Calculated properties

* Ru(0001), with a quarter layer of O in hcp hollows (2×2), Cl atom (bonded to Nb; one of 2 alike) of intact adsorbed NbCl5, coverage 0.99 per nm²: r2SCAN ΔSCF on r2SCAN+rVV10 geometries (remark: its lab check passed, but had no case like this) Cl 2p3/2 BE (vs. E_F, one-point calibration to experiment) 197.54 eV
* wurtzite GaN with Be on 8.33% of the cation sites and Hf on 8.33% of the cation sites, stress-free, one quasi-random Ga40Be4Hf4N48 cell: PBEsol (remark: the same calculation in HSE06 missed its lab check) calculated E_g (counting any defect levels) 1.9 eV
* Sb adatom on Al(110): transition-state theory on RPBE with r2SCAN+rVV10's prefactor (remark: the same calculation in r2SCAN+rVV10 missed its lab check on barriers; the prefactor is assumed, and may be tenfold off) site-exchange rate per path with a top-layer atom, 25 °C 4.5 s⁻¹, site-exchange rate per path with a top-layer atom, 100 °C 850 s⁻¹, site-exchange rate per path with a top-layer atom, 250 °C 340000 s⁻¹, site-exchange rate per path with a top-layer atom, 400 °C 9.4e+06 s⁻¹
* wurtzite-phase Al0.67Sc0.33N (0001) layer between two grounded Ti-terminated TiN (111) contacts, 8 cation planes thick, ordered alloy with zigzag chains of the rarer cation, rock-salt TiN strained to fit the film, abrupt single-domain model, with Ta in place of the metal of the electrode's first plane at its top interface: RPBE on r2SCAN+rVV10 geometries (remark: not checked against measurements; the electrode is strained by up to 5.6%; an electrode reconstructed) change in mean electron barrier of both interfaces on polarization reversal (P_up − P_down) -0.07 eV, ΔE (P_up state minus P_down state) -0.71 J/m²
* clean (001) face of HfO2 in the monoclinic phase, surface Hf atom (bonded to 4 O, and to N of the adsorbate; 0.8 Å below the adsorbate-free surface's top heavy atom) beside intact adsorbed HfCp(NMe2)3, surface concentration Γ = 0.95 nm⁻²: HSE06 ΔSCF on r2SCAN+rVV10 geometries (remark: its lab check passed, but had no case like this; the surface is metastable, as it has a lower form; partly dissociated, with a bond stretched by over 18%; its calibration, in a metal, may not carry over; a bond of the surface opens; less sure, as electrons probably drifted into a level that the hole pulls down; less sure for a transition metal in a compound) Hf 4f7/2 binding energy (referenced to the vacuum level of the adsorbate-free surface, calibrated to one measured line) 22.03 eV
* pristine W(110), surface W atom (bonded to 10 W, and to 2 C of the adsorbate; level with the adsorbate-free surface's top heavy atom) beside intact adsorbed W(CO)6, surface concentration Γ = 0.88 nm⁻²: r2SCAN+rVV10 (remark: partly dissociated, with a bond stretched by over 18%; at best metastable, as a reacted form is lower) smallest bond length d(W–W) 2.67 Å, maximum W–W bond length 3.33 Å, distance from W to the nearest C atom of the adsorbate 2.05 Å, d_max(W–C_ads) 2.65 Å
* the gas-phase dissociative ionization e⁻ + SnMe2(tBu) → SnMe(tBu)⁺ + CH3 + 2 e⁻: CCSD(T)//ωB97X-D3(BJ) (remark: not checked against measurements) minimum energy thermochemically required for the reaction at 0 K 8.99 eV
* P vacancy point defect near the junction of GaAs(001) and In0.5Ga0.5P lattice-coherent with it in the plane, 6.3 angstroms inside the In0.5Ga0.5P from interface 1, at a site with 2 Ga and 2 In bonds: HSE06 (remark: one site in one model; includes a wider rearrangement of the stack; this method missed its lab check) effective electron correlation energy, U_eff, of the defect in charge state -2 -0.02 eV
* amorphous In-Zn-O with In:Zn = 5:1, O atom (bonded to 4 In; 3.28 Å from the defect) at an O vacancy (charge +2; the missing O was bonded to 3 In and 1 Zn; nearest metals In at 2.2 Å, In at 2.3 Å, Zn at 2.7 Å, In at 2.7 Å and In at 3.4 Å): r²SCAN (remark: not checked against measurements; a learned potential made the glass; without the cell's charged background, about 0.2 eV higher per unit of positive charge; with the core hole its sign may differ) ΔE_B(O 1s, initial state) with respect to the pristine-film O average 0.35 eV, O 1s binding energy shift without final-state effects, relative to the same atom in the absence of the defect -0.08 eV
* amorphous Ga-Zn-O with Ga:Zn = 2:1, H atom (neighbours Ga at 1.56 Å (which has 3 O), Ga at 2.05 Å (3 O); nearest O at 2.45 and 2.63 Å) at an O vacancy holding one H (charge -1; as H on metal; the missing O was bonded to 3 Ga; nearest metals Ga at 1.5 Å, Ga at 1.7 Å, Ga at 2.1 Å, Zn at 3.6 Å and Ga at 3.6 Å): HSE06 on r2SCAN geometries (remark: such values missed their lab check, which had only other elements; a learned potential made the glass; metals trap two of the electrons) ²H QCC (C_Q) 0.084 MHz, quadrupolar asymmetry parameter η_Q 0.14
* SiH3CH3_ad → CH3_ad + SiH3_ad on Co-precovered CoSi2(111) (Si-term., 5.4 Co_ad/nm²), lateral cell area: 1.12 nm²: harmonic transition-state theory on optB88-vdW//rev-vdW-DF2 (remark: the same calculation in rev-vdW-DF2 missed its lab check on clean surfaces' barriers; an adsorbed state may be short-lived; it may split as it lands; only an estimate, as no saddle converged) log10 k_fwd (s⁻¹) at 200 °C 2.8, log10 k_fwd (s⁻¹) at 300 °C 4.3, log10 k_fwd (s⁻¹) at 400 °C 5.4
* IrO2 [P42/mnm], Ag at the Ir position: r²SCAN (remark: not checked against measurements) solution energy of Ag relative to bulk Ag and bulk Ir 3.12 eV
* gaseous Zn(SiMe3), name: (trimethylsilyl)zinc: binary-encounter-Bethe (BEB) theory on G0W0 levels//ωB97X-D3(BJ) (remark: not checked against measurements) incident electron energy at maximum ionization cross section 66 eV
* HfO2/SiO2 dielectric stack on the (001) surface of Si0.75Ge0.25 constrained in plane to the Si lattice constant, O atom (bonded to 2 Si at 1.63 to 1.64 Å with an angle of 143°; 4.3 Å from the defect's centre; 0.6 Å into the amorphous SiO2 from the Si0.75Ge0.25/SiO2 interface at the channel's upper face) at a Si vacancy with added H (charge 0; spin moment 1 μB; 2.7 Å into the Si0.75Ge0.25 from the Si0.75Ge0.25/SiO2 interface at the channel's upper face) in a stack: HSE06 ΔSCF (remark: atoms' shifts narrowly missed their lab check; one small model of the interface; the alloy is an ordered stand-in; the mean of any spin-split line) O 1s BE shift vs. the mean BE inside defect-free a-SiO2 on the channel's top surface -0.67 eV
* thermal ALD of ScSi on Sc/Si-terminated ScSi(010) (axes c < a < b) from Sc(MeCp)3, then Si3H8, doses: 10 Pa for 2 s then 100 Pa for 10 s, with 5 s purges: a mean-field microkinetic model on optB88-vdW//rev-vdW-DF2 (worse than guessing on published processes) (remark: this model missed its lab check; the model has no silicide that is richer in Si; growth from the precursor alone may be false; the precursor already loosens a ligand as it lands; the model has no sink for the precursor's carbon, so any that stays limits growth; no growth of ScSi; that may be false, as this functional puts deposition too far uphill) net growth per cycle of scandium at a deposition temperature of 100 °C 0.00 atoms/nm²
* (0001) face of beta-Si3N4 bearing 6.0 NH2 and 6.0 NH species per square nanometre, C atom (in a molecule with no bond to the surface; bonded to 2 C and Si) of intact adsorbed SiPh(OMe)3, surface concentration Γ = 0.67 nm⁻²: r2SCAN+rVV10 internuclear distance of the carbon-carbon bond 1.40 Å, carbon–silicon bond length 1.85 Å, height relative to the topmost heavy atom of the surface before adsorption 3.4 Å
* interstitial C at the coincidence interface of Al-terminated θ-CuAl2(001) with TiN(001), A = 0.72 nm² per solute, coincidence lattice of 1:4 surface meshes, azimuthal rotation 0°, TiN strained by 0.3% and 0.3%: RPBE (remark: not checked against measurements; an idealized interface, with no sites tried inside the TiN) minimum segregation energy over all sites, referenced to an interstitial site in bulk CuAl2 (negative = attractive) -0.08 eV
* Si–N bond scission by aqueous HF/HCl in the SiN_x model cluster Si(OH)F2-NHSiH3, 1 M pre-complexed etchant, +3 explicit H2O, associative route: ωB97M-V/C-PCM//B3LYP-D4 (remark: this method missed its lab check; the change with temperature is unreliable; ωB97M-V's Si-N barriers are far below those from measured etch rates) log₁₀(k_TST/s⁻¹) per bond (80 °C, [preassociated etchant] = 1 M) 5.9
* a-InGaZnO (In:Ga:Zn = 2:3:1), Ga atom (bonded to 5 O; 3.66 Å from the defect) at interstitial H (charge -1; as H on metal; nearest metals Ga at 1.5 Å, Ga at 2.4 Å, Ga at 2.8 Å, Ga at 3.1 Å and Ga at 3.3 Å): r²SCAN (remark: not checked against measurements; a learned potential made the glass; usually not the lowest form at this charge; includes a lasting rearrangement of the glass; without the cell's charged background, about 0.2 eV higher per unit of positive charge; with the core hole its sign may differ) ΔE_B(Ga 1s, initial state) with respect to the pristine-film Ga average 0.18 eV, Ga 1s binding energy shift without final-state effects, relative to the same atom in the absence of the defect 0.24 eV
* reconstructed a-SiO2 surface with free OH groups, further modified with 2.8 HCl per nm², recoil ejection of HCl from the surface, centre-of-mass kick of 0.7143 eV on HCl away from the surface along its normal, not covalently bonded, Cl lying 1.35 Å below the highest atom, 1.45 nm² cell, 0 K, single run: r2SCAN molecular dynamics (remark: a learned potential made the glass) E_kin,⊥(HCl) at t = 230.8 fs 0.23 eV, E_kin,⊥(HCl) at t = 278.8 fs 0.18 eV, E_kin,⊥(HCl) at t = 334.3 fs 0.13 eV
* the gas-phase ligand exchange WOF4 + SiCl4 → WOClF3 + SiCl3F: ωB97X-D3(BJ) reaction entropy ΔS_r (298 K, 1 bar) 22.6 J/(mol K), change in zero-point energy on reaction 0.7 kJ/mol
* Ga2O3 with an amorphous structure, O atom (bonded to 3 Ga; 3.63 Å from the defect) at interstitial H (charge -1; as a hydroxyl; nearest metals Ga at 2.4 Å, Ga at 2.5 Å, Ga at 2.6 Å, Ga at 2.6 Å and Ga at 2.9 Å): LAK on r2SCAN geometries (remark: such values missed their lab check; a learned potential made the glass; metals trap two of the electrons; includes a lasting rearrangement of the glass) NQCC C_Q for ¹⁷O 5.60 MHz
* the reaction H2O* + O* → 2 OH* on Al-terminated D023-ZrAl3(110): harmonic transition-state theory on optB88-vdW//rev-vdW-DF2 (remark: the same calculation in rev-vdW-DF2 missed its lab check on barriers; the barrier may be too low, as DFT didn't follow the whole path) lg(k_f/s⁻¹) at 200 °C, site-normalised, unit coverages 11.1, lg(k_f/s⁻¹) at 300 °C, site-normalised, unit coverages 11.2, lg(k_f/s⁻¹) at 400 °C, site-normalised, unit coverages 11.3, log10 of the reverse rate coefficient in s⁻¹ per surface site at 300 °C, for unit coverages of the reacting species 4.5
* H3PO4-induced splitting of Zn(OH)(H2O)2-TeH (ZnTe model cluster) at its Zn–Te bond under aqueous conditions, 3 additional explicit H₂O, etchant at 1 mol L⁻¹, path starting with binding of the new group at the metal center: ωB97M-V/SMD//B3LYP-D4 (remark: this method missed its lab check; includes the metal's uptake of water; the metal may hold too few waters) ΔG(separated reactants → reactant complex) at 25 °C -38.2 kJ/mol, ΔG of TS1 for Zn-O bond formation at 25 °C with respect to the separate reactants -18.0 kJ/mol, G(intermediate) − G(separated reactants) at 25 °C (bond intact, new non-aqua ligand on the metal) -54.5 kJ/mol, ΔG of TS2 vs. separated reactants (Zn–Te cleavage, 25 °C) -9.7 kJ/mol, relative free energy of the product complex (PC) at 25 °C, with the sum of the isolated reactants set to zero -26.8 kJ/mol